compound & symmetry & case & functional & theoretical E$_g$ [eV] \\
\hline
Pd$_5$ScSb & P4/mmm & using the ScPd$_5$As cell parameters & DFT-HSE06 & 0.00 \\